Computed values

ωB97M-V//ωB97X-D3(BJ) run on gaseous SiCl3I, name: trichloroiodosilane finished: IP_vert = 10.10 eV, first adiabatic ionization energy = 9.71 eV
ωB97M-V//ωB97X-D3(BJ) run on gaseous RuH(PF3)2, name: hydridobis(trifluorophosphine)ruthenium (remark: not checked against measurements) finished: IP_vert = 7.70 eV, first adiabatic ionization energy = 7.11 eV, EA_vert = 1.47 eV, adiabatic electron affinity = 2.16 eV, vertical electron detachment energy of the anion = 2.89 eV
CCSD(T)//ωB97X-D3(BJ) run on gaseous GaH3(NCMe), name: (acetonitrile)trihydridogallium (remark: not checked against measurements) finished: IP_vert = 9.82 eV, first adiabatic ionization energy = 8.75 eV, adiabatic electron affinity = 0.19 eV, vertical electron detachment energy of the anion = 1.57 eV
ωB97M-V//ωB97X-D3(BJ) run on gaseous Nb(vinyl)F4, name: tetrafluoro(vinyl)niobium (remark: not checked against measurements) finished: IP_vert = 11.04 eV, first adiabatic ionization energy = 9.74 eV, EA_vert = 1.17 eV, adiabatic electron affinity = 1.84 eV, vertical electron detachment energy of the anion = 2.37 eV
ωB97M-V//ωB97X-D3(BJ) run on gaseous AlCl(NiPr2), name: chloro(diisopropylamido)aluminium (remark: not checked against measurements) finished: IP_vert = 7.67 eV, first adiabatic ionization energy = 6.06 eV, EA_vert = 1.31 eV, adiabatic electron affinity = 1.84 eV, vertical electron detachment energy of the anion = 2.26 eV
PBE0-D3(BJ)//ωB97X-D3(BJ) run on gaseous Sn(NCO)4, name: tetrakis(isocyanato)tin (remark: not checked against measurements) finished: IP_vert = 10.89 eV, first adiabatic ionization energy = 10.74 eV, EA_vert = 0.87 eV, adiabatic electron affinity = 2.58 eV, vertical electron detachment energy of the anion = 4.19 eV
r2SCAN-D4//ωB97X-D3(BJ) run on gaseous SiH2(NH2)2, name: diaminosilane (remark: not checked against measurements) finished: IP_vert = 9.09 eV, first adiabatic ionization energy = 8.64 eV
CCSD(T)//ωB97X-D3(BJ) run on gaseous IrOCl3, name: trichlorooxoiridium (remark: not checked against measurements) finished: IP_vert = 10.03 eV, first adiabatic ionization energy = 10.01 eV, EA_vert = 2.87 eV
PBE0-D3(BJ)//ωB97X-D3(BJ) run on gaseous SnCl3I, name: trichloroiodotin (remark: not checked against measurements) finished: IP_vert = 10.31 eV, first adiabatic ionization energy = 9.84 eV, adiabatic electron affinity = 2.67 eV
CCSD(T)//ωB97X-D3(BJ) run on gaseous Si(SiCl3)Cl2, name: dichloro(trichlorosilyl)silicon (remark: not checked against measurements) finished: IP_vert = 8.57 eV, EA_vert = 2.23 eV, adiabatic electron affinity = 3.13 eV, vertical electron detachment energy of the anion = 3.86 eV
PBE0-D3(BJ)//ωB97X-D3(BJ) run on gaseous Pb(OH)4, name: tetrahydroxolead (remark: not checked against measurements) finished: IP_vert = 10.84 eV, first adiabatic ionization energy = 10.18 eV, EA_vert = 1.40 eV, adiabatic electron affinity = 2.25 eV, vertical electron detachment energy of the anion = 3.37 eV
B2GP-PLYP-D3(BJ)//ωB97X-D3(BJ) run on gaseous In(OiPr), name: isopropoxoindium (remark: not checked against measurements) finished: IP_vert = 8.60 eV, first adiabatic ionization energy = 8.27 eV, adiabatic electron affinity = 0.15 eV, vertical electron detachment energy of the anion = 0.21 eV
CCSD(T)//ωB97X-D3(BJ) run on gaseous NbO(OMe)2, name: dimethoxooxoniobium (remark: not checked against measurements) finished: IP_vert = 7.38 eV, first adiabatic ionization energy = 7.09 eV, EA_vert = 0.77 eV, adiabatic electron affinity = 0.94 eV, vertical electron detachment energy of the anion = 0.98 eV
PBE0-D3(BJ)//ωB97X-D3(BJ) run on gaseous AlH3(OH2), name: aquatrihydridoaluminium (remark: not checked against measurements) finished: IP_vert = 10.00 eV, first adiabatic ionization energy = 8.88 eV
B2GP-PLYP-D3(BJ)//ωB97X-D3(BJ) run on gaseous SiMe3Et, name: ethyltrimethylsilane (remark: not checked against measurements) finished: IP_vert = 9.91 eV, first adiabatic ionization energy = 8.78 eV
r2SCAN-D4//ωB97X-D3(BJ) run on gaseous Al(NMe2)2, name: bis(dimethylamido)aluminium (remark: not checked against measurements) finished: IP_vert = 7.17 eV, first adiabatic ionization energy = 6.43 eV, EA_vert = 0.63 eV, adiabatic electron affinity = 1.04 eV, vertical electron detachment energy of the anion = 1.33 eV
B2GP-PLYP-D3(BJ)//ωB97X-D3(BJ) run on gaseous Ru(C6H6)(cod), name: (benzene)(1,5-cyclooctadiene)ruthenium (remark: not checked against measurements) finished: IP_vert = 7.08 eV, first adiabatic ionization energy = 6.50 eV
B2GP-PLYP-D3(BJ)//ωB97X-D3(BJ) run on gaseous Ru(CO)4(thf), name: tetracarbonyl(tetrahydrofuran)ruthenium (remark: not checked against measurements) finished: IP_vert = 7.87 eV, first adiabatic ionization energy = 6.89 eV, EA (adiabatic, anion made up of loosely associated fragments) = 1.59 eV, VDE of the anionic complex of weakly interacting fragments = 2.72 eV
ωB97M-V//ωB97X-D3(BJ) run on gaseous ZrCl4(NCMe), name: (acetonitrile)tetrachlorozirconium (remark: not checked against measurements) finished: IP_vert = 10.78 eV, first adiabatic ionization energy = 9.65 eV, EA_vert = 0.73 eV, EA (adiabatic, anion made up of loosely associated fragments) = 1.38 eV, VDE of the anionic complex of weakly interacting fragments = 2.67 eV
ωB97M-V//ωB97X-D3(BJ) run on gaseous WEtF5, name: ethylpentafluorotungsten (remark: not checked against measurements) finished: IP_vert = 11.14 eV, first adiabatic ionization energy = 9.70 eV, EA_vert = 2.35 eV, adiabatic electron affinity = 2.90 eV, vertical electron detachment energy of the anion = 3.49 eV
B2GP-PLYP-D3(BJ)//ωB97X-D3(BJ) run on gaseous GeMe3(OSiMe3), name: trimethyl(trimethylsiloxy)germane (remark: not checked against measurements) finished: IP_vert = 9.59 eV, first adiabatic ionization energy = 8.77 eV
B2GP-PLYP-D3(BJ)//ωB97X-D3(BJ) run on gaseous SnF2(OH), name: difluoro(hydroxo)tin (remark: not checked against measurements) finished: IP_vert = 10.38 eV, first adiabatic ionization energy = 9.39 eV, EA_vert = 3.06 eV, adiabatic electron affinity = 3.78 eV, vertical electron detachment energy of the anion = 4.33 eV
ωB97M-V//ωB97X-D3(BJ) run on gaseous Ir(CO)2(NO), name: dicarbonyl(nitrosyl)iridium (remark: not checked against measurements) finished: IP_vert = 8.86 eV, first adiabatic ionization energy = 8.38 eV, EA_vert = 1.92 eV, adiabatic electron affinity = 2.13 eV, vertical electron detachment energy of the anion = 2.35 eV
CCSD(T)//ωB97X-D3(BJ) run on gaseous BCl2(NH3), name: amminedichloroboron (remark: not checked against measurements) finished: IP_vert = 6.81 eV, first adiabatic ionization energy = 5.57 eV, EA_vert = 0.29 eV, EA (adiabatic, anion made up of loosely associated fragments) = 0.59 eV, VDE of the anionic complex of weakly interacting fragments = 2.45 eV